DFT results

SrCaPtCu in F-43m was studied in GGA-PBEsol, where its elastic Debye temperature equals 210.1 K. Within HSE, AlCa₂F₈ in C2/m, #12 is found to have an elastic Debye temperature of 424.1 K. ordered Ba₀.₅Sr₀.₅Zn in P4/mmm, #123 was studied in GGA-PBEsol, where its elastic Debye temperature equals 206.5 K. Within GGA-PBEsol, Pb₂SrK₂Se₄ in C2/m, #12 is found to have an elastic Debye temperature of 134.8 K.